Computed values

Within r²SCAN, Ag2 Si2 Yb1 (No. 139) is found to have a ρλ along the worst axis of 17.1 ×10⁻¹⁶ Ω m². Al3 C3 Mo4 Sc2 (No. 63) was studied in r²SCAN, where its ρλ along the worst axis equals 28.9 ×10⁻¹⁶ Ω m². Within r²SCAN, B1 C2 Hf4 (No. 63) is found to have a ρλ along the worst axis of 30.2 ×10⁻¹⁶ Ω m². ordered Hf0.75Ti0.25Cr2 (No. 156) was studied in r²SCAN, where its ρλ along the worst axis equals 21.7 ×10⁻¹⁶ Ω m². Ti3TaRu2 (P4/mmm) was studied in r²SCAN, where its ρλ along the worst axis equals 18.3 ×10⁻¹⁶ Ω m². N1 O2 Sr1 W1 (No. 1) was studied in r²SCAN, where its ρλ along the worst axis equals 65.7 ×10⁻¹⁶ Ω m². Within r²SCAN, Cu2 Pd5 Ta1 (No. 139) is found to have a ρλ along the worst axis of 21.5 ×10⁻¹⁶ Ω m². Within r²SCAN, Ag1 Cu2 Ga2 (No. 65) is found to have a ρλ along the worst axis of 14.5 ×10⁻¹⁶ Ω m². Within r²SCAN, Ag4 La1 Mg2 Sc1 (No. 166) is found to have a ρλ along the worst axis of 16.7 ×10⁻¹⁶ Ω m². Within r2SCAN+rVV10, Ac2 Cl1 Rh1 (No. 166) is found to have a ρλ along the worst axis of 565 ×10⁻¹⁶ Ω m². Within r²SCAN, Cu1 Mn1 Rh14 (No. 123) is found to have a ρλ along the worst axis of 9.43 ×10⁻¹⁶ Ω m² and a current spin polarization of 15 %. Ni3Cu (Cmmm) was studied in r²SCAN, where its ρλ along the worst axis equals 8.11 ×10⁻¹⁶ Ω m² and its current spin polarization equals 29 %. Within r²SCAN, Ga2 Sc1 (No. 65) is found to have a ρλ along the worst axis of 17.4 ×10⁻¹⁶ Ω m². Within r²SCAN, Al3 Cu1 Pd2 Y3 (No. 189) is found to have a ρλ along the worst axis of 21.7 ×10⁻¹⁶ Ω m². Within r²SCAN, Cu1 Ga2 Mg1 (No. 63) is found to have a ρλ along the worst axis of 17.7 ×10⁻¹⁶ Ω m². Within r²SCAN, Al9 Ca3 Zn2 (No. 71) is found to have a ρλ along the worst axis of 22.6 ×10⁻¹⁶ Ω m². Sc4MgHf2 (R-3m) was studied in r²SCAN, where its ρλ along the worst axis equals 479 ×10⁻¹⁶ Ω m². Fe4 Hf5 In1 (No. 123) was studied in r²SCAN, where its ρλ along the worst axis equals 31.8 ×10⁻¹⁶ Ω m². Cr2 Ir1 V8 (No. 12) was studied in r²SCAN, where its ρλ along the worst axis equals 11.3 ×10⁻¹⁶ Ω m². Within r2SCAN+rVV10, Bi3 In8 (No. 12) is found to have a ρλ along the worst axis of 12.2 ×10⁻¹⁶ Ω m². Within r²SCAN, Nb2Pd (Fmmm) is found to have a ρλ along the worst axis of 12.1 ×10⁻¹⁶ Ω m². ZrP2Se (Pm) was studied in r2SCAN+rVV10, where its ρλ along the worst axis equals 825 ×10⁻¹⁶ Ω m². Within r²SCAN, As5 Ca2 Cu6 (No. 139) is found to have a ρλ along the worst axis of 31.3 ×10⁻¹⁶ Ω m². Within r²SCAN, Ca1 Hf1 Mg14 (No. 187) is found to have a ρλ along the worst axis of 21.3 ×10⁻¹⁶ Ω m². Rh5 Ta1 Ti4 (No. 123) was studied in r²SCAN, where its ρλ along the worst axis equals 22.1 ×10⁻¹⁶ Ω m². Within r²SCAN, Ge1 La2 Pd4 Zn3 (No. 115) is found to have a ρλ along the worst axis of 28.5 ×10⁻¹⁶ Ω m². Au1 Ca2 In8 (No. 123) was studied in r²SCAN, where its ρλ along the worst axis equals 17.0 ×10⁻¹⁶ Ω m². Zr5Ge3 (I4/mcm) was studied in r²SCAN, where its ρλ along the worst axis equals 35.9 ×10⁻¹⁶ Ω m². Nb5NiRu6 (Immm) was studied in r²SCAN, where its ρλ along the worst axis equals 29.8 ×10⁻¹⁶ Ω m². Mn3 Sb2 Ti2 (No. 160) was studied in r²SCAN, where its ρλ along the worst axis equals 44.0 ×10⁻¹⁶ Ω m² and its current spin polarization equals -2 %. Within r²SCAN, Hf2SnP (P63/mmc) is found to have a ρλ along the worst axis of 16.8 ×10⁻¹⁶ Ω m². Within r²SCAN, Tl2Pb7 (P-31m) is found to have a ρλ along the worst axis of 11.1 ×10⁻¹⁶ Ω m².